Relaxed structures from a DFT study of N on O's site near the interface of amorphous Al2O3 on amorphous InGaZn4O7

They can include metastable forms and reference structures, such as a clean host or a free molecule. Learned potentials proposed many of the starting structures, and made any amorphous part.

A periodic cell (Al104Ga22In22NO309Zn88, net moment 1 μB), relaxed in HSE06:
546
Lattice="11 11 0 -11 11 0 0 0 25.5228" pbc="T T T"
Zn 3.571 4.387 0.037
Al -7.38 12.345 0.034
Al 3.621 12.345 0.028
Zn 3.569 15.39 0.035
Zn 0.559 1.343 0.186
O -2.434 7.763 0.166
Zn 0.558 12.341 0.172
O -5.481 14.882 0.163
O 5.516 14.881 0.162
O -2.437 18.759 0.163
Al -0.308 4.588 0.327
Zn 2.248 6.969 0.349
Al -0.308 15.588 0.327
Zn -0.479 7.907 0.42
Zn -5.911 8.636 0.361
Zn 5.095 8.632 0.362
Zn 2.238 17.979 0.365
Zn -0.48 18.908 0.419
Ga -4.353 11.499 0.494
Ga 6.645 11.497 0.496
O -3.993 9.731 0.563
O 7.005 9.728 0.56
In -3.422 5.827 0.659
In -3.422 16.826 0.659
O -7.798 8.843 0.768
O 3.205 8.84 0.763
O 2.999 5.614 1.419
O -4.99 7.205 1.411
O 6.015 7.2 1.416
Zn -2.382 13.302 1.407
Zn 8.622 13.289 1.416
O 2.999 16.613 1.42
O -7.04 12.858 1.691
O 3.959 12.86 1.686
O -0.562 1.556 1.826
O -0.565 12.558 1.814
O -3.225 3.974 2.055
O -0.127 4.482 2.11
O 0.871 7.606 2.092
In -3.254 8.452 2.101
In 7.752 8.454 2.099
O -4.125 12.362 2.099
O 6.867 12.358 2.102
O -3.227 14.987 2.055
O -0.127 15.478 2.109
O 0.874 18.601 2.087
In -5.279 14.195 2.262
In 5.724 14.197 2.256
Zn 4.465 6.521 2.376
Zn 4.464 17.526 2.373
O -2.356 6.581 2.539
O -2.332 17.593 2.548
Zn 1.366 5.705 2.563
Zn -8.632 8.905 2.61
Zn 2.375 8.901 2.597
Zn 1.367 16.7 2.569
Zn -0.298 10.898 2.773
Zn 10.729 10.897 2.797
O -1.462 9.354 2.941
O -1.462 20.365 2.933
O -9.314 10.687 3.032
O 1.676 10.686 3.035
Ga -7.942 11.961 3.049
Ga 3.058 11.967 3.041
Zn 0.334 13.794 3.149
Zn 0.336 2.799 3.152
O 4.863 4.871 3.305
O 4.877 15.877 3.299
Zn -0.5 7.7 3.538
Zn -0.515 18.694 3.526
In -2.064 4.825 3.631
O -7.202 7.916 3.618
O 3.796 7.915 3.616
O -4.039 9.584 3.627
O 6.955 9.582 3.619
In -2.058 15.827 3.635
O 2.181 2.452 3.79
O -6.592 11.018 3.844
O 4.391 11.018 3.848
O 2.179 13.448 3.791
Zn 6.297 11.644 3.854
Zn -4.685 11.65 3.856
O 1.954 5.475 4.441
Zn -5.708 8.944 4.435
Zn 5.3 8.926 4.438
O -5.431 13.544 4.354
O 5.541 13.548 4.354
O 1.965 16.457 4.441
In 3.426 3.866 4.638
Ga -2.361 10.004 4.588
Ga 8.635 10.008 4.577
In 3.449 14.854 4.626
O -0.791 3.404 4.681
O -0.79 14.395 4.679
Zn -5.239 5.712 4.829
O -0.73 11.16 4.769
O 10.267 11.156 4.78
Zn -5.247 16.706 4.831
O 0.924 8.393 4.871
O 0.916 19.37 4.854
O -1.042 6.314 5.009
O -1.032 17.296 5.019
Zn 2.61 7.322 5.078
Zn 1.036 10.345 5.122
Zn 2.604 18.313 5.07
Zn -10.007 10.31 5.224
O -3.417 5.014 5.28
O 7.666 11.421 5.347
O -3.419 16.02 5.275
O -3.328 11.414 5.362
O -4.654 7.365 5.552
O 6.332 7.361 5.555
In 0.381 4.84 5.731
Zn 4.239 11.446 5.739
Zn -6.744 11.462 5.729
In 0.391 15.822 5.731
O -2.084 19.616 5.748
O -2.079 8.628 5.779
Ga -2.878 6.86 5.9
Zn -1.588 12.53 5.941
Zn 9.41 12.539 5.932
Ga -2.891 17.86 5.899
O 4.636 4.634 6.082
O 4.64 15.64 6.082
O -5.903 9.736 6.2
O 5.102 9.738 6.189
O -8.598 11.223 6.201
O 2.383 11.202 6.216
In -4.553 14.215 6.182
In 6.438 14.215 6.183
In -0.259 7.951 6.592
In -0.273 18.919 6.582
O 1.8 3.59 6.662
O 1.798 14.571 6.676
O 3.234 18.732 6.844
O 3.232 7.737 6.853
Zn -4.37 10.808 6.924
Zn 6.631 10.811 6.91
Zn 1.514 1.664 7.027
O -5.634 12.457 7.012
O 5.356 12.455 7.015
Zn 1.506 12.649 7.047
O 8.176 13.45 7.146
O -2.815 13.454 7.149
Zn -5.697 8.118 7.218
Zn 5.301 8.136 7.233
O 0.55 6.165 7.413
O 0.561 17.154 7.415
Zn -8.247 9.591 7.45
Zn 2.72 9.583 7.479
O 0.716 20.474 7.454
O -0.308 1.477 7.587
O 0.718 9.429 7.575
O -0.312 12.459 7.609
O -2.275 6.905 7.724
O -2.265 17.919 7.716
Zn 4.684 5.123 7.969
Zn 4.685 16.117 7.971
Zn 2.311 6.796 8.245
O 6.254 15.046 8.192
O -4.742 15.053 8.18
Zn 2.321 17.781 8.232
Zn -1.3 2.862 8.548
Ga 1.97 3.838 8.518
O -5.4 6.762 8.534
O 5.599 6.765 8.537
O -4.223 9.683 8.483
O 6.764 9.668 8.458
Ga 1.971 14.83 8.529
Zn -6.767 12.189 8.574
Zn 4.235 12.179 8.582
Zn -1.301 13.86 8.554
Zn 0.022 21.831 8.631
Zn 0.015 10.832 8.677
Zn -3.69 5.633 8.832
Zn -4.007 13.383 8.813
Zn 6.995 13.372 8.809
Zn -3.693 16.632 8.842
O -7.173 10.305 8.917
O 3.825 10.299 8.925
O -8.455 13.118 8.873
O 2.554 13.115 8.899
Zn -0.751 5.725 8.956
Zn -0.746 16.723 8.956
O 3.11 5.129 9.101
In -2.665 8.515 9.119
In 8.322 8.517 9.126
O 3.116 16.119 9.111
O -2.212 4.473 9.348
O -2.206 15.478 9.341
O 0.397 4.015 9.416
O 0.399 15.01 9.426
O -1.523 10.133 9.739
O 9.496 10.128 9.696
O 2.376 7.728 9.879
O -5.328 12.424 9.923
O 5.683 12.41 9.935
O 2.362 18.728 9.856
Zn 5.705 10.248 10.102
Zn -5.291 10.267 10.113
O 8.564 13.047 10.084
O -2.439 13.057 10.093
O -9.841 10.962 10.229
O -0.541 7.121 10.278
O 1.166 10.97 10.275
O -0.541 18.133 10.261
O -3.457 7.11 10.412
Zn -5.466 7.29 10.396
Zn 5.524 7.282 10.4
O -3.461 18.101 10.41
In -8.159 9.604 10.674
In 2.846 9.614 10.699
Ga 8.567 11.374 10.827
Ga -2.45 11.394 10.855
In -8.864 12.686 10.959
In 2.148 12.692 10.986
Ga -2.571 3.68 11.115
Ga 1.095 7.264 11.077
Ga -2.573 14.698 11.115
Ga 1.093 18.257 11.066
Zn 3.471 5.105 11.224
O -6.233 8.854 11.241
O 4.765 8.851 11.246
Zn 3.477 16.106 11.233
O -4.391 14.926 11.331
Zn 0.406 4.406 11.381
Zn -0.223 9.98 11.419
O 7.172 10.407 11.388
Ga -5.592 13.485 11.405
Ga 5.405 13.471 11.4
O -7.312 14.181 11.44
O 6.612 14.889 11.371
Zn 0.41 15.399 11.389
Zn -0.213 20.968 11.385
O -3.876 10.495 11.459
O 3.706 14.182 11.494
Zn -2.014 6.963 11.73
Zn -2.01 17.965 11.722
O -7.598 11.277 11.839
O 3.485 11.317 11.826
O -1.392 15.954 11.843
O -1.4 4.936 11.851
O -6.047 6.148 11.94
O 4.939 6.148 11.947
O 1.196 19.809 12.037
O 0.73 2.661 12.146
O 1.709 5.768 12.062
O 1.195 8.816 12.051
O 1.712 16.767 12.053
O -1.214 11.438 12.195
O 9.8 11.423 12.171
O 0.735 13.66 12.162
O -1.594 19.655 12.649
O -1.596 8.66 12.655
Zn -4.528 5.303 12.786
Zn -4.526 16.306 12.771
O -2.522 2.636 12.903
O -2.511 13.688 12.915
Zn -6.268 7.853 12.98
Zn 4.734 7.856 12.983
Zn -3.248 9.592 13.047
Zn 7.749 9.587 13.033
Ga -0.795 1.965 13.12
N -5.35 12.594 13.149
O 5.632 12.637 13.141
Ga -0.801 12.987 13.133
Al -6.908 11.484 13.412
Al 4.118 11.538 13.426
O -2.997 6.242 13.621
O -3.002 17.24 13.621
Zn 0.023 8.587 13.703
Zn 0.026 19.587 13.688
Zn -1.329 5.284 13.802
Zn -1.336 16.286 13.798
O 3.012 7.54 13.89
O 3.01 18.527 13.886
Al 2.015 6.074 14.035
Al 2.006 17.068 14.034
Zn 1.572 2.732 14.131
O -4.664 8.33 14.111
O 6.343 8.335 14.109
Ga -3.869 13.418 14.132
Ga 7.124 13.423 14.119
Zn -6.652 14.266 14.112
Zn 4.319 14.252 14.095
O 2.755 4.436 14.236
O 0.229 6.679 14.238
O -7.776 12.703 14.244
Zn 1.572 13.705 14.159
O 2.744 15.436 14.238
O 0.229 17.683 14.236
O 4.229 9.993 14.348
O 3.189 12.667 14.292
O -4.818 15.086 14.347
O 6.193 15.069 14.347
O 0.239 1.25 14.407
O -0.431 3.747 14.4
O -6.791 9.972 14.368
O 0.196 12.265 14.439
O -0.419 14.769 14.405
O -3.768 10.617 14.647
O 7.218 10.642 14.62
O 1.244 9.64 14.849
O 1.242 20.627 14.849
Al -3.435 7.321 14.979
Al -8.15 8.899 14.963
Al 2.859 8.926 14.954
Al -3.432 18.322 14.976
Al -5.212 9.767 15.267
Al 5.793 9.768 15.26
Al -10.621 11.009 15.56
Al 0.378 11.015 15.572
O -3.174 12.89 15.788
O 7.805 12.892 15.774
O -1.968 18.847 15.846
O -1.969 7.842 15.851
O 4.347 5.696 16.023
O 1.822 6 15.987
O -1.27 10.432 15.982
O 9.724 10.439 15.966
Al -2.862 11.182 16.007
Al 8.129 11.184 15.991
O 4.352 16.696 16.023
O 1.82 17.003 15.989
Al -0.222 3.79 16.119
Al 0.196 6.713 16.059
Al -0.214 14.804 16.123
Al -5.1 15.792 16.069
Al 5.9 15.777 16.064
Al 0.197 17.721 16.057
Al 2.968 4.445 16.158
O -4.176 6.373 16.241
O -6.404 14.249 16.178
O 4.599 14.249 16.171
Al 2.971 15.446 16.154
O -4.191 17.388 16.236
O 1.51 3.261 16.263
O 1.511 14.266 16.273
O -0.897 5.43 16.589
O -7.827 8.396 16.607
O 3.18 8.411 16.597
O -5.667 11.168 16.568
O 5.335 11.169 16.563
O -0.891 16.442 16.6
O -4.67 8.89 16.712
O 6.351 8.903 16.707
O -3.6 4.159 16.981
Al -1.264 8.968 16.976
O -3.596 15.17 16.976
Al -1.266 19.975 16.969
O 0.334 8.188 17.072
O -10.074 11.55 17.057
O 0.922 11.551 17.072
Al -6.145 12.786 17.129
Al 4.848 12.787 17.122
O 0.33 19.195 17.073
O -1.139 2.885 17.245
O -1.134 13.907 17.252
Al 3.514 6.497 17.418
Al 3.512 17.498 17.417
Al 1.629 2.009 17.537
Al -2.456 5.377 17.538
Al 1.63 13.01 17.541
Al 7.971 13.545 17.526
Al -3.019 13.556 17.525
Al -2.441 16.372 17.551
O -3.264 10.984 17.741
O 7.74 11.005 17.732
Al -4.583 7.456 17.804
Al 6.423 7.461 17.799
Al 1.921 8.651 17.837
Al 1.916 19.646 17.848
O 3.069 4.736 17.941
O 3.071 15.734 17.939
Al -4.922 10.238 17.984
Al 6.083 10.246 17.98
O -7.706 12.539 17.95
O 3.295 12.538 17.951
O -4.815 13.346 18.214
O 6.177 13.339 18.213
O -5.979 6.563 18.449
O 5.024 6.566 18.445
O -3.221 6.601 18.574
O 2.418 7.197 18.631
O -3.218 17.6 18.571
O 2.415 18.191 18.637
O -1.505 9.429 18.676
O -1.51 20.436 18.67
O -8.784 10.037 18.842
O 2.217 10.034 18.843
O 1.099 2.947 18.928
O 1.102 13.946 18.935
Al -0.798 3.08 19.1
O -1.832 4.579 19.093
O -5.01 8.82 19.092
O 5.994 8.823 19.085
O -2.194 12.892 19.072
O 8.799 12.9 19.081
Al -0.793 14.078 19.104
O -1.834 15.574 19.105
Al -2.058 11.133 19.238
Al 8.943 11.141 19.238
O -5.91 11.133 19.326
O 5.09 11.13 19.326
Al -7.67 11.339 19.252
Al 3.33 11.338 19.251
Al 2.514 4.189 19.494
Al 2.514 15.19 19.492
Al -5.254 14.101 19.725
Al 5.744 14.1 19.724
O -4.546 4.693 20.058
O 1.14 5.295 20.075
Al -5.807 5.931 20.087
Al 5.192 5.934 20.084
Al -0.99 8.504 20.07
O -7.05 14.112 20.108
O 3.949 14.113 20.108
O -4.547 15.696 20.059
O 1.139 16.294 20.078
O 0.733 19.414 20.148
Al -0.993 19.508 20.064
Al -2.815 5.627 20.15
O 0.736 8.411 20.155
Al -2.819 16.63 20.154
Al 2.032 6.959 20.338
O -0.323 11.25 20.267
O 10.676 11.254 20.263
Al 2.031 17.957 20.342
Al -9.819 10.148 20.425
Al 1.182 10.146 20.424
O -1.663 6.997 20.468
O -1.666 18.001 20.465
O 3.573 5.578 20.64
Al -5.951 8.639 20.577
Al 5.051 8.642 20.571
O -3.239 10.813 20.56
O 7.761 10.814 20.557
O 3.573 16.578 20.643
O -8.552 11.421 20.789
O 2.449 11.419 20.789
O -0.468 3.03 20.939
Al -4.892 11.344 20.858
Al 6.108 11.345 20.858
O -0.468 14.026 20.942
O -7.68 8.331 20.981
O 3.323 8.331 20.977
O -5.091 13.067 21.147
O 5.906 13.067 21.147
O -5.142 7.154 21.197
O 5.86 7.156 21.192
Al 0.572 4.36 21.423
Al 0.572 15.357 21.424
O -1.479 9.188 21.647
O -1.478 20.19 21.644
Al -0.252 1.43 21.665
O -5.698 9.988 21.659
O 5.304 9.987 21.658
Al -0.252 12.426 21.667
Al -6.736 13.631 21.846
Al 4.262 13.632 21.846
O 2.19 3.763 22.041
O -2.626 5.548 22.022
O 2.19 14.76 22.042
O -2.625 16.551 22.023
O 1.841 6.639 22.138
O 1.84 17.639 22.141
Al -1.971 7.295 22.189
Al -2.588 10.491 22.226
Al 8.412 10.492 22.224
Al -1.969 18.299 22.188
O -10.051 10.079 22.359
O 0.951 10.077 22.36
Al 3.286 5.332 22.507
O -1.761 12.13 22.525
O 9.24 12.131 22.524
Al 3.286 16.332 22.509
Al -8.649 11.322 22.579
Al 2.352 11.321 22.578
Al -8.015 8.064 22.748
Al 2.986 8.064 22.744
O -7.038 12.148 22.768
O 3.961 12.149 22.769
O -6.283 15.078 22.819
O 4.717 15.078 22.82
O 1.07 1.621 22.927
O 1.07 12.617 22.93
O -0.213 4.816 22.959
O -3.363 7.929 23.011
O 7.637 7.931 23.007
O -4.158 11.323 22.992
O 6.843 11.323 22.992
O -0.214 15.816 22.958
Al -5.021 7.212 23.085
Al 5.98 7.213 23.082
O -6.783 6.821 23.165
O 4.217 6.821 23.162
Al -2.044 4.587 23.339
O -0.56 7.492 23.267
Al -2.043 15.588 23.339
O -0.559 18.494 23.266
Al -0.381 9.307 23.364
Al -5.929 10.565 23.38
Al 5.072 10.565 23.379
O -3.441 14.382 23.398
O 7.56 14.379 23.401
Al -0.381 20.309 23.364
O -7.74 9.846 23.479
O 3.261 9.846 23.477
Al -3.099 12.661 23.543
Al 7.903 12.659 23.547
Al 0.823 6.356 23.647
Al 0.824 17.357 23.649
Al 1.648 3.266 23.766
Al 1.648 14.268 23.766
O -2.032 9.946 23.889
O 8.967 9.946 23.888
Al -4.955 15.216 24.002
Al 6.045 15.214 24.002
O 2.281 5.09 24.084
O -5.243 8.866 24.081
O 5.757 8.865 24.08
O 2.279 16.088 24.083
O -4.459 5.874 24.215
O 1.942 7.869 24.21
O -4.459 16.876 24.213
O 1.943 18.868 24.215
Al -3.297 8.89 24.547
Al 7.702 8.89 24.544
O -7.986 13.734 24.76
O 3.012 13.734 24.76
Al -8.879 9.571 24.995
Al 2.122 9.57 24.991
O 0.393 3.166 25.089
O -1.92 4.747 25.118
O 0.302 9.536 25.075
O -5.951 11.411 25.076
O 5.05 11.41 25.075
O 0.392 14.166 25.086
O -1.921 15.744 25.119
O 0.301 20.536 25.074
O -2.983 12.475 25.265
O 8.017 12.471 25.269
O 0.35 6.155 25.415
O 0.346 17.155 25.414
O -8.825 11.32 25.489
O 2.176 11.318 25.494
